At the r2SCAN on HSE06 geometries level, a Mg–N defect pair (Mg_Hf–N_O) in HfO₂ (Pca2₁) (charge +2, spin 1/2, on the O site with 3 Hf at a mean 2.10 Å, about C1 symmetry, nucleus: Hf with 6 O at 2.05 to 2.22 Å and 1 N at 2.31 Å, 2.31 Å from the atom with the most spin) (remark: the electron may be partly the host's own; the isotropic part lacks core polarization) shows a ¹⁷⁷Hf isotropic hyperfine parameter a_iso of -9.99 MHz and a ¹⁷⁷Hf dipolar HFC A_dip (A∥ = A_iso + 2A_dip) of 1.03 MHz.

At the DD-PBE0 on HSE06 geometries level, a Sc–Y defect pair (Sc_Hf–Y_Zr) in HfZrO₄ (Pc) (polar orthorhombic phase, Hf and Zr in alternate (001) planes, charge -1, spin 1/2, about C1 symmetry, nucleus: Hf with 7 O at 2.03 to 2.26 Å, 4.55 Å from the atom with the most spin) (remark: this charge is never the stable one; the isotropic part lacks core polarization) shows a ¹⁷⁷Hf isotropic hyperfine parameter a_iso of 4.33 MHz and a ¹⁷⁷Hf dipolar HFC A_dip (A∥ = A_iso + 2A_dip) of 1.71 MHz.